Crystal & Symmetry & Method & Result \\
\hline
Li$_{2}$RbF$_{3}$ & I4/mmm & GGA-PBEsol & calculated energy band gap 7.12 eV \\
In$_{6}$Hf$_{4}$ZnMg & C2/m & r2SCAN meta-GGA & average distance from Mg to its 12 nearest neighbors 3.084 angstrom; average distance from Zn to its 12 nearest neighbors 3.077 angstrom \\